Cu$_2$O (Pn$\bar{3}$m), Cu vacancy defect neighboring a substitutional Na impurity at the Cu site (Vac$_\text{Cu}$–Na$_\text{Cu}$), charge -1, atom: Na with 4 O at 2.25 to 2.26 Å and 4 Cu at 2.82 to 2.83 Å, part of the defect by HSE06 ΔSCF on r2SCAN geometries (remark: such values missed their lab check, which had only other elements) => Na 1s BE shift referenced to the sodium-on-copper defect with charge 0 -1.24 eV